First-principles data

As4 La1 Pd4 Sr3 (space group C2/m)
functional: PBEsol
remark: doubtful
density of states within about 0.4 eV of the Fermi energy: 0.517 states/eV per atom
alloy formation enthalpy from the P63/mmc parent compounds LaPdAs and SrPdAs: -5.194 meV atom⁻¹

Co1 Ni1 Ti1 Zn1 (space group I$\bar{4}$m2), (100) face, 7.7 Å thick layer
functional: PET-OMat-S (machine-learned potential)
surface energy: 1.99 J/m^2

As2 Ga1 In5 Sb4 (space group C2), (100) face, 6.7 Å thick layer
functional: r²SCAN
VBM depth below vacuum: 4.93 eV

Ti3TaNb2Ru6 (space group P-3m1), (10-10) surface, 11.4 Å film
functional: HSE06
WF: 3.78 eV

Ca1 In2 Pd4, (100)-oriented film, ca. 8 Å thick, in the ordered crystal's own setting, outermost In sites occupied by Ga
functional: LDA
WF: 4.47 eV

Ni1 Pt3, (100)-oriented film, film thickness ~8 Å
functional: HISS
remark: doubtful
WF: 5.25 eV

Ge1 In1 N2 Ti4 (space group P$\bar{6}$m2)
functional: MS1
density of states within about 0.4 eV of the Fermi energy: 0.519 states/eV per atom

L12 Pt3Ag (space group Pm-3m), Rh substituting for Ag, 1 in 8
functional: rMS-RPBEl
density of states within about 0.4 eV of the Fermi energy: 0.992 states/eV per atom

I1 K1 O6 Pt1 (space group P312), (11$\bar{2}$0) face, 10.4 Å thick layer
functional: MS-PBEl
calculated direct band gap: 1.141 eV

Mo3 Nb4 Rh1 (space group Pmmm), Sc at the Nb position (Sc$_\text{Nb}$) (next to 4 Mo and 4 Rh), 1 in every 16 substituted
functional: r²SCAN
lattice constant a: 3.222 Å
b lattice parameter: 4.525 Å
c-axis lattice parameter: 9.074 Å
⟨d⟩ from the doped site to its 8 NNs: 2.788 Å
relative change in volume per atom: 0.255 %

Bi2 Hg1 Sn2 (space group P$\bar{1}$), (100) face, 4.4 Å thick layer
functional: PBEsol
WF: 4.10 eV

MoGe2O6 (space group C2/c), (001) surface, 10.6 Å film
functional: r²SCAN
EA: 5.00 eV

O10 P2 Ta1 V1 (space group P4mm)
functional: HSE06
remark: doubtful: it includes the strain energy of another functional's geometry
alloy formation enthalpy from the P4/nmm parent compounds TaPO$_{5}$ and VPO$_{5}$: 22.13 meV atom⁻¹

Al3 Cu1 Ga2 Y3 (space group P31m)
functional: v2-sregTM
density of states within about 0.4 eV of the Fermi energy: 0.403 states/eV per atom

ordered In$_{0.25}$Ga$_{0.75}$As$_{0.25}$Sb$_{0.75}$ (space group Cm), neutral Ga vacancy (V$_\text{Ga}$) (next to 3 As, 1 Ga, 1 In and 1 Sb), 32-atom supercell
functional: r²SCAN
density of states within about 0.4 eV of the Fermi energy: 0.359 states/eV per atom

In1 Ni1 Sb1 (space group F$\bar{4}$3m)
functional: LDA
density of states within about 0.2 eV of the Fermi energy: 0.360 states/eV per atom
average v$_{F}$: 7.575 10⁵ m/s

La1 Pd4 Zn8 (space group C2/m), Ga at the Zn position (Ga$_\text{Zn}$) (14-fold site), 1 in every 16 substituted
functional: PBEsol
density of states within about 0.4 eV of the Fermi energy: 0.460 states/eV per atom

Pt5S5Se4Te (space group P3m1), neutral S vacancy (site 5 of 5), 45-atom cell
functional: r²SCAN+D3(BJ)
mean outward NN displacement Δr around the defect: -0.008 Å
maximum change in position of a host atom: 0.134 Å

Ba2 Pd1 Se1 (space group R$\bar{3}$m), neutral Ba vacancy (V$_\text{Ba}$), relative to the pure elements, supercell of 28 atoms
functional: r²SCAN
remark: doubtful
defect formation enthalpy ΔH$_{f}$: 5.25 eV

Rb2CoNi2S4 (space group Fmmm)
functional: PBEsol
density of states within about 0.4 eV of the Fermi energy: 0.344 states/eV per atom
spin polarisation in the vicinity of the Fermi level: -63.87 %
largest atomic spin magnetic moment: 0.862 μ_B

Au1 Ba1 Sn1 (space group P6$_{3}$/mmc), Bi at the Sn position (Bi$_\text{Sn}$), 1 in every 8 substituted
functional: OFR2
density of states within about 0.4 eV of the Fermi energy: 0.753 states/eV per atom

O3 Sc1 V1 (space group R$\bar{3}$)
functional: HISS
largest atomic spin magnetic moment: 1.676 μ_B

Ag1 Pd9 Sn2 (space group P4/mmm)
functional: r²SCAN
density of states within about 0.4 eV of the Fermi energy: 0.713 states/eV per atom

Y2CBr2 (space group R-3m), sheet, 2 layers
functional: optB88-vdW
VBM depth below vacuum: 6.07 eV